Compound  Space group  Method  Result
C8H18BrNO2SZn  P-1  r2SCAN+rVV10  energy above hull 166 meV/atom; cohesive energy 4.07 eV/atom; density 1.68 g/cm³
Ca2LuSbO6  R-3  r²SCAN  electron mass (in the ab plane) 0.45 m_e; electron mass (along c) 0.40 m_e
SrAg4Zn  P-6m2  r²SCAN  elastic constant (C11) 97.0 GPa; elastic constant (C12) 48.2 GPa; elastic constant (C13) 53.8 GPa; elastic constant (C33) 124 GPa; elastic constant (C44) 23.4 GPa
Hf2NbTe  P4/mmm  r²SCAN  width of hyperbolic range 0.00 eV; mean interband ε2 from 800 to 2500 nm 34